First-principles data

CaS(100) covered by ScGe2(021) by r²SCAN+rVV10 (remark: this method failed a lab check: work of separation) => interface separation energy 0.601 J/m^2
Te2SO7(110) covered by PbCl2(001), lattice match 4 by r²SCAN+rVV10 => interface separation energy 0.273 J/m^2, shortest distance across the interface 2.51 Å, interface dipole potential -0.255 eV
Fd-3m MgCu2(110) on Pm-3m BaSnO3(110), fit 4 by r²SCAN+rVV10 (remark: this method failed a lab check: work of separation) => interface separation energy 2.03 J/m^2
CuInSe2(101) covered by CuGaSe2(101) by r²SCAN+rVV10 => interface separation energy 1.17 J/m^2, shortest distance across the interface 2.42 Å, interface dipole potential -0.120 eV
Fm-3m Ac(111) on P21/m Zn3Mo2O9(001) by r²SCAN+rVV10 (remark: this method failed a lab check: work of separation) => interface separation energy 3.37 J/m^2
ScVO4(101) covered by NaCl(100) by r²SCAN+rVV10 => interface separation energy 0.470 J/m^2, shortest distance across the interface 2.33 Å, interface dipole potential -0.0200 eV
BaSnO3(110) covered by SrBiO3(010) by r²SCAN+rVV10 => interface separation energy 2.47 J/m^2, shortest distance across the interface 2.04 Å, interface dipole potential -0.500 eV
Mo2B(001) covered by WC(10-10), lattice match 2 by r²SCAN+rVV10 => interface separation energy 6.51 J/m^2, shortest distance across the interface 2.10 Å, Φ(film) − Φ(substrate) 0.707 eV
P-3m1 MgBr2(0001) on R-3m NaInSe2(01-12) by r²SCAN+rVV10 => interface separation energy 0.120 J/m^2, shortest distance across the interface 3.49 Å, interface dipole potential -0.112 eV
PbTe(100) covered by SrSe(100) by r²SCAN+rVV10 => interface separation energy 0.785 J/m^2, shortest distance across the interface 3.16 Å, interface dipole potential -0.948 eV
CaCN2(01-12) covered by GaSb(110) by r²SCAN+rVV10 => interface separation energy 0.360 J/m^2, shortest distance across the interface 2.07 Å, interface dipole potential 0.656 eV
Cr(110) on La2SiO5(−101) (X1 oxyorthosilicate structure) by r²SCAN+rVV10 (remark: this method failed a lab check: a work of adhesion's change between two substrates) => work of interfacial separation per unit area 1.50 J/m^2, work of adhesion (limited to the metal's work of cohesion) 1.50 J/m^2, wetting angle 121 deg